Simulation summary

r2SCAN meta-GGA predicts that Rb2CuAuO4 (Amm2) has a formation energy of -1.0 eV/atom.